Task: estimate the DFT-HSE06 result for the (010) face of triclinic InGa3PSb3 (P1) (6.4 Å thick) (remark: doubtful: it includes the strain energy of another functional's geometry).
Answer: specific surface energy 0.50 J m-2

Task: estimate the PET-MAD-S 1.6 (machine-learned potential) result for the (11-20) face of rhombohedral MgHg2ZnTe4 (R3m) (6.8 Å thick).
Answer: specific surface energy 0.28 J m-2

Task: estimate the PBEsol+DMFT result for the (010) face of orthorhombic FeN2 (Pnnm) (4.6 Å thick).
Answer: largest paramagnetic-state d-shell local moment at long times 1.666 μB and max. d-shell μ_inst 2.141 μB

Q: What does DFT-PBEsol give for orthorhombic UAu2Al (Pnma) (remark: not the ground state)?
A: The length of lattice vector a is 8.516 Å, the b is 6.752 Å and the length of lattice vector c is 5.437 Å.

Task: estimate the DFT-PBEsol result for a neutral interstitial hydrogen atom in orthorhombic MgIrP (Pnma) (24-atom host supercell, chemical potentials taken from the elemental phases).
Answer: formation enthalpy 0.65 eV

Q: What does optB88-vdW give for AuCu2Sn3 (P63/mmc)?
A: The DOS within ~0.4 eV of EF is 0.321 states/eV per atom.

Q: What does DFT-HSE06 give for the (110) face of tetragonal Nb4WMo5 (P4/mmm) (6.8 Å thick)?
A: The DOS within ~0.2 eV of EF is 0.921 states/eV per atom.

Q: What does DFT-HSE06 give for the (110) face of orthorhombic Mg4La2NiAu (Amm2) (9.7 Å thick)?
A: The workfunction is 3.40 eV.

Q: What does DFT-r2SCAN give for a neutral vacancy on the tellurium sublattice (next to 2 Cd and 2 Zn) in monoclinic Cd5ZnSe4Te2 (Cm) (36-atom host supercell, chemical potentials taken from the elemental phases)?
A: The formation enthalpy is 2.74 eV.

Q: What does DFT-r2SCAN give for the (010) face of monoclinic Au5Sn2Sb2 (C2/m) (6.7 Å thick)?
A: The DOS within ~0.2 eV of EF is 0.463 states/eV per atom.

Q: What does DFT-r2SCAN give for tetragonal Ca2Zn3 (P4/mbm)?
A: The length of lattice vector a is 7.121 Å, the length of lattice vector c is 4.570 Å, the calculated density is 3.960 g/cm3, the average nearest-neighbour interatomic distance is 2.767 Å and the shortest interatomic distance is 2.494 Å.

Q: What does r²SCAN+D3(BJ) give for a 2D sheet of rhombohedral Sr2SeBr2 (R-3m) (2 monolayers)?
A: The ionization energy is 7.02 eV.

Q: What does DFT-PBEsol give for a slab model of the (001) surface of HfNb2Ge (~8 Å thick, indexed on the ordered crystal's axes, outermost Nb replaced by Ta)?
A: The average nearest-neighbour interatomic distance is 2.700 Å, the thickness excluding van der Waals radii is 6.253 Å and the nearest-neighbor distance between a substituted site and the rest of the film is 2.683 Å.

Task: estimate the r²SCAN+rVV10 result for a substitutional gold impurity at the copper site in tetragonal CuAl7 (P4/mmm) (1 in every 4 substituted) (remark: doubtful).
Answer: DOS within ~0.4 eV of EF 0.327 states/eV per atom

Q: What does DFT-r2SCAN give for a neutral vacancy on the lead sublattice in cubic PbNbO3 (Pm-3m) (40-atom host supercell, chemical potentials taken from the elemental phases)?
A: The formation enthalpy is -1.94 eV.

Q: What does r²SCAN+D3(BJ) give for a 2D sheet of tetragonal SnO (2 monolayers)?
A: The average nearest-neighbour interatomic distance is 2.222 Å, the thickness excluding van der Waals radii is 7.197 Å and the average spacing between neighboring layers is 4.860 Å.

Q: What does TM give for trigonal Mg4Zn11FeSe8Te8 (P3m1)?
A: The calculated maximum bandgap in the neighbourhood of the Fermi energy is 0.448 eV and the calculated gap between the highest occupied and lowest unoccupied levels is 0.000 eV.

Q: What does DD-RSH-CAM give for a neutral Ti-on-Sc antisite (site 2 of 4) in Sc4HfTiO10 (Cm) (48-atom cell) (remark: doubtful)?
A: The calculated maximum bandgap in the neighbourhood of the Fermi energy is 3.528 eV.

Q: What does vdW-DF3-opt1 give for the (001) face of epsilon1-Cu3Ge (Pmmn) (13.5 Å thick) (remark: doubtful: it includes the strain energy of another functional's geometry)?
A: The specific surface energy is 1.18 J m-2.

Task: estimate the r²SCAN+SOC result for tetragonal La8Rh5Co (I-4).
Answer: DOS within ~0.4 eV of EF 0.576 states/eV per atom

Q: What does HISS give for the (110) surface of HfMoO4 (I41/amd) (3.5 Å film)?
A: The ionization energy is 5.28 eV.

Q: What does SevenNet-0 (machine-learned potential) give for the (100) surface of Cd2SeTe (Pmn21) (8.9 Å film)?
A: The specific surface energy is 0.18 J m-2.

Q: What does DFT-r2SCAN give for a substitutional indium impurity at the antimony site (next to 1 Au, 2 Pd and 1 Sb) in rhombohedral Pd3AuSb8 (R-3) (1 in every 16 substituted)?
A: The DOS within ~0.4 eV of EF is 0.347 states/eV per atom.

Task: estimate the DFT-r2SCAN result for a neutral nickel-on-arsenic antisite in tetragonal YNi4As2 (P42/mnm) (28-atom host supercell, chemical potentials taken from the elemental phases).
Answer: formation enthalpy 2.15 eV

Task: estimate the r²SCAN+rVV10 result for Nb substituting for Mo (site 2 of 4) in Mo4SSeTe6 (P1) (1 in 16).
Answer: length of lattice vector a 3.478 Å, b 6.022 Å, length of lattice vector c 14.17 Å, mean distance between the dopant and its 6 nearest neighbours 2.653 Å and change in average atomic volume 0.134 %

Task: estimate the optB88-vdW+U result for VGeO4 (I41md).
Answer: hole effective mass (harmonic mean over directions) 1.511 m_e and max. atomic spin moment ms 1.027 μB

Task: estimate the DFT-r2SCAN result for a substitutional zinc impurity at the aluminum site in tetragonal Ba2Al (I4/mmm) (1 in every 9 substituted).
Answer: DOS within ~0.4 eV of EF 0.838 states/eV per atom

Task: estimate the DFT-PBEsol result for a neutral Mo vacancy in Nb3Mo (Fm-3m) (32-atom cell, Mo-rich).
Answer: formation enthalpy 3.51 eV

Q: What does HSE03 give for a slab model of the (010) surface of TiRh2 (around 12 Å in thickness)?
A: The workfunction is 4.95 eV.

Q: What does DFT-PBEsol give for the (100) face of tetragonal Pb2OF2 (P42/nmc) (8.2 Å thick)?
A: The specific surface energy is 0.31 J m-2.

Q: What does DFT-HSE06 give for Co3Rh2NiAl6 (Immm) (remark: doubtful: the cells may be in different spin or electronic states, so their differences needn't come from the stated change)?
A: The excess enthalpy over a mechanical mixture of Immm Rh5NiAl6 and Immm Co5NiAl6 is 69.80 meV per atom.

Q: What does DFT-r2SCAN give for Hg substituting for In in Gd3InO6 (Cmc21) (1 in 4)?
A: The total spin magnetic moment of the cell is 83 μB and the max. atomic spin moment ms is 6.921 μB.